DFT results

Calculations on Co7 Pd1 in #187 (ε_biax = +1% in the (10-10) plane, all other strains zero) with MACE-MPA-0 (machine-learned potential) yield an E_strain of 3.113 meV/atom and a mean in-plane stress (negative in compression) of 4.211 GPa.
With rev-vdW-DF2, we obtain for As1 P3 in #160 (ε_biax = -2.25% in the (0001) plane, all other strains zero) (remark: doubtful) an E_strain of 11.53 meV/atom.
Calculations on Ga2 Sr1 in #191 (uniaxial [1-100] strain of +4.5%, laterally clamped) with LAK (remark: doubtful) yield an E_strain of 18.30 meV/atom.
Calculations on Fe4 Ni3 in #139 (uniaxial [001] strain of -3.6%, laterally clamped) with EAM (force field) (remark: doubtful: it relaxed to a cell whose proportions differ from the given one's by over 8%) yield an E_strain of 17.76 meV/atom and a uniaxial normal stress (compression negative) of -15.37 GPa.
With PET-OMAD-S (machine-learned potential), we obtain for Ga2AlP3 in Cm (-1% biaxial strain in the (010) plane) an E_strain of 1.991 meV/atom and a mean in-plane stress (negative in compression) of -1.594 GPa.
With rVV10, we obtain for CH7N7O4 in Pc (+3.6% biaxial strain in the (001) plane, other dimensions held) an E_strain of 2.608 meV/atom and a mean in-plane stress (negative in compression) of 1.129 GPa.
With PBEsol, we obtain for Hg1 O6 Ta2 in #136 (under biaxial strain of +1.5% in the (001) plane) an E_strain of 3.636 meV/atom and a mean in-plane stress (negative in compression) of 3.390 GPa.
With PET-MAD-S 1.6 (machine-learned potential), we obtain for Ba1 Cu2 In1 S1 Se3 in #8 (ε_[010] = -3%, uniaxial) an E_strain of 3.962 meV/atom and a uniaxial normal stress (compression negative) of -1.666 GPa.
Calculations on Ga2 Ge1 In2 Se6 Sn1 in #38 (under biaxial strain of +0.75% in the (001) plane) with CHGNet 0.3.0 (machine-learned potential) yield an E_strain of 0.621 meV/atom and a mean in-plane stress (negative in compression) of 0.493 GPa.
With PET-OMAD-S (machine-learned potential), we obtain for pyrochlore In2Ge2O7 (under biaxial strain of -1.5% in the (111) plane) an E_strain of 4.311 meV/atom and a mean in-plane stress (negative in compression) of -4.462 GPa.
Calculations on Al4 O12 Ti2 Zr1 in #148 (ε_[11-20] = -3%, uniaxial) with r²SCAN yield an E_strain of 9.079 meV/atom and a uniaxial normal stress (compression negative) of -9.544 GPa.
With PET-OMAD-S (machine-learned potential), we obtain for W3Pt in Pm-3n (+2% biaxial strain in the (001) plane) an E_strain of 22.63 meV/atom and a mean in-plane stress (negative in compression) of 11.25 GPa.
With PBEsol, we obtain for Ag2 S1 Sn1 Te3 Zn1 in #8 (under biaxial strain of +1% in the (001) plane) an E_strain of 0.758 meV/atom and a mean in-plane stress (negative in compression) of 0.435 GPa.
Calculations on TlAlPo2 in I4/mcm (+1.5% biaxial strain in the (001) plane) with LDA yield an E_strain of 2.346 meV/atom and a mean in-plane stress (negative in compression) of 0.803 GPa.
Calculations on Se2 Te4 Zr3 in #164 (under biaxial strain of -2.25% in the (0001) plane) with LDA (remark: doubtful) yield an E_strain of 9.099 meV/atom.
Calculations on 4H-ZnS in #186 (ε_[1-100] = -3%, uniaxial) with Stillinger-Weber (force field) yield an E_strain of 4.062 meV/atom and a uniaxial normal stress (compression negative) of -2.340 GPa.